Calculated properties

We ran a mean-field microkinetic model on optB88-vdW//rev-vdW-DF2 (worse than guessing on published processes) on thermal ALD of Rh on Rh(111) using Rh(C₂H₄)₂(acac) and H₂O (doses: 10 Pa for 2 s then 100 Pa for 10 s, with 5 s purges, acac: acetylacetonate) (remark: this model missed its lab check; the model has no sink for the precursor's carbon, so any that stays limits growth; no sign that the precursor is stable) and found that its upper bound of the ALD temperature window, 50–400 °C scan is 400 °C. When SiH4 adsorbed on Mo(110) precovered with 10.7 O per nm² (1.12 nm² cell) is calculated with rev-vdW-DF2 (remark: an adsorbed state may be short-lived; it may split as it lands; the layer has a lower arrangement that the search missed), the nearest surface Mo distance from adsorbate Si is 2.99 Å, the nearest surface Mo distance from adsorbate H is 1.89 Å and the d_max(Si-H) within the adsorbate is 1.59 Å. When carbon incorporated on the oxygen sublattice complexed with a vacancy on the oxygen sublattice in corundum (alumina) (in the lowest form on its migration path) is calculated with r²SCAN (remark: a rival form or path lies close; not checked against measurements), the algebraically smallest eigenvalue of Pij, the elastic dipole tensor, in the 0 charge state (positive if the crystal expands) is 1.9 eV, the second-largest principal component of the elastic dipole tensor for charge state 0 (positive if the defect expands the lattice) is 18.0 eV and the maximum eigenvalue of the elastic dipole tensor Pij for q = 0 (positive = expansive) is 18.4 eV. We ran ωB97M-V/SMD//B3LYP-D4 on the intermediate in the aqueous cleavage of the Si-O bond of Si(OSi(OH)3)2F-OSi(OH)3 (a cluster model of SiO2) by H3PO4 (3 further explicit waters, etchant at 1 mol/L, associative path; at this point: adduct) and found that its Wiberg index of the scissile Si–O bond to the leaving group is 0.69, its IAO atomic charge at the Si centre is 1.95 e and its IAO charge on the leaving O is -1.02 e.